Calculated properties

1. wurtzite ZnO, Sn–vacancy complex (SnZn–VZn), charge +2, spin 1, about Cs symmetry, nucleus: Zn with 4 O at 1.94 to 2.02 Å, 2.02 Å from the atom with the most spin, mean of 2 alike: DD-PBE0 on HSE06 geometries (remark: the isotropic part lacks core polarization) a_iso(⁶⁷Zn) -8.69 MHz, ⁶⁷Zn dipolar hyperfine coupling T (A∥ = a_iso + 2T) 1.08 MHz
2. InGaZnO4 (space group No. 10), Sn–vacancy complex (SnGa–VZn), Ga and Zn ordered in rows, charge 0, spin 1/2, about C1 symmetry, nucleus: Zn with 4 O at 1.96 to 2.01 Å, 4.4 Å from the atom with the most spin: PBEsol on HSE06 geometries (remark: this charge is never the stable one; the isotropic part lacks core polarization) a_iso(⁶⁷Zn) -4.46 MHz, ⁶⁷Zn dipolar hyperfine coupling T (A∥ = a_iso + 2T) 1.20 MHz